DFT results

| Compound | Symmetry | Functional | Lowest optical phonon at the zone centre (negative if imaginary) [cm⁻¹] |
|---|---|---|---|
| lanthanum yttrium oxide | #156 | DFT-LDA | 124.8 |